c-Si, N$_{\mathrm{i}}$–Bi$_{\mathrm{Si}}$ pair, charge +1, Cs symmetry, local vibrational mode: the 3rd highest of 3, mostly of atoms other than the defect's N / HSE06 at r²SCAN's lattice / harmonic vibrational frequency (64-site supercell, single k-point) 554 cm-1
(0001)-oriented β-Si$_{3}$N$_{4}$ with 6.0 NH$_{2}$ and 6.0 NH surface species per nm², band of the symmetric N-H stretch of weakly hydrogen-bonded NH2 bonded to Si (one mode per cell) at the reacting site after the step N-H* + SiMe2(NMe2)2 → N-SiMe2(NMe2)* + HNMe2, cell covering 1.5 square nanometres / DFT-PBEsol (remark: such values missed their lab check in r2SCAN+rVV10; the product may have lower forms) / ν̃_harm 3354 cm-1
α-cristobalite SiO2(101) with 4.9 single silanols per nm², band of the Mo-O stretch of O bonded to Mo and Si (mixed with the Si-O stretch of O bonded to Mo and Si; one mode per cell) at the reacting site before the step O-MoCl4* + H2O + H2O → O-MoCl3(OH)* + HCl + H2O (earlier: MoCl5 binds at O-H and loses Cl as HCl), 1.6 nm² cell / r²SCAN+rVV10 (remark: such values missed their lab check in r2SCAN+rVV10) / ν̃_harm 954 cm-1
hydroxylated monoclinic HfO2(-111), with 2.3 terminal OH and 2.3 bridging OH per nm², band of the bend of OH bonded to two Hf (the 2nd highest in wavenumber of 5 such; one mode per cell) at the reacting site after the step O-H* + HfCl4 → O-HfCl3* + HCl, 1.3 nm² cell / r²SCAN+rVV10 (remark: such values missed their lab check in r2SCAN+rVV10; the product may have lower forms) / ν̃_harm 934 cm-1 / harmonic wavenumber ν̃ of the deuterated analogue (D instead of H) 673 cm-1